First-principles data

RPBE predicts that Ag GB diffusion in fcc Au (along the Σ7 (321)[-111] symmetric tilt GB) (remark: the same calculation in r2SCAN missed its lab check; may depend on the cell's width) has a migration barrier of the Ag interstitial or interstitialcy (along [-111]) of 0.48 eV and a migration barrier of the Ag interstitial or interstitialcy (along [1-45]) of 0.48 eV.